Computed values

Within r2SCAN+rVV10, CsRbCaH4 (space group #63) is found to have a CBM effective mass of 0.81 m₀. ordered Sn2.5Si0.5N4 (space group #6) was studied in r2SCAN (remark: doubtful), where its harmonic average of the effective mass of holes over crystal directions equals 1.697 m₀. Within HSE06, the (100) surface plane of Tl2MnSiSe4 (space group #121) (11.9 Å film) (remark: not the ground state) is found to have a surface energy γ of 0.14 J/m². A (10-10) film of Be3N2 (about 7 Å thick, with Mg for the outermost Be) was studied in HSE06, where its calculated lowest direct band-gap energy E_dir equals 1.832 eV. Within HISS, CdHg2Zn2Se5 (space group #44) is found to have a calculated lowest direct band-gap energy E_dir of 1.165 eV. In substituting for Ta (7-fold site) in Ta3B4 (space group Immm) (16.7% In) was studied in PBEsol, where its density of states within about 0.4 eV of the Fermi energy equals 0.230 states/eV per atom. Within LDA, a neutral P vacancy defect (Vac_P) (site 5 of 5) in In4Ga2P5As (space group #6) (24-atom cell, from the pure elements) (remark: doubtful: it includes the strain energy of another functional's geometry) is found to have a defect formation energy of 2.52 eV. The (001) surface of HgP2 (space group P43212) (9.8 Å film) was studied in PBEsol, where its calculated lowest direct band-gap energy E_dir equals 1.340 eV. Na2TiO3 (space group C2/c) was studied in SevenNet-0+D3(BJ) (machine-learned potential), where its formation energy from the elements equals -2.54 eV/atom. When Na2TiO3 (A) is measured, the formation enthalpy is -1576.1 kJ/mol (298 K). Within r2SCAN, a film with its surfaces parallel to the (10-10) planes of Be2Re (about 11 Å thick) is found to have a density of states within about 0.2 eV of the Fermi energy of 0.429 states/eV per atom. Within r2SCAN, the (110) surface plane of HoOH (space group #216) (5.5 Å film) is found to have a surface energy γ of 1.14 J/m². Within r2SCAN, the (010) surface plane of In2Ga3P2Sb3 (space group #8) (8.5 Å film) is found to have a calculated lowest direct band-gap energy E_dir of 1.318 eV. Within PBEsol, Sn4Ge3C (space group P-43m) is found to have a density of states within about 0.4 eV of the Fermi energy of 0.175 states/eV per atom and a mixing energy relative to SnC and SnGe in the F-43m structure of 144.9 meV/atom. The (001) surface plane of Sc6Ru5Ag (space group #71) (13.5 Å film) was studied in r2SCAN, where its average nearest-neighbor distance equals 2.735 Å, its film thickness t from the outermost nuclear positions equals 11.48 Å and its minimum distance between any two atoms equals 2.686 Å. The (11-20) surface plane of zinc selenide (ZnSe) (space group #160) (8.0 Å film) was studied in HSE06, where its IP equals 6.42 eV. In the lab, ZnSe (F-43m) shows an ionisation energy of 6.82 eV (vacuum-cleaved surface). Within HSE06, Zn8SeTe7 (space group Cm) is found to have a calculated maximum gap around the Fermi energy of 1.972 eV and a calculated ε(lowest unoccupied) − ε(highest occupied) of 1.972 eV.